HISS gives Pt6Cu8SnPb (P-1) (remark: doubtful: it includes the strain energy of another functional's geometry) a mixing enthalpy with respect to C2/m Pt3Cu4Sn and C2/m Pt3Cu4Pb of 1.080 meV per atom.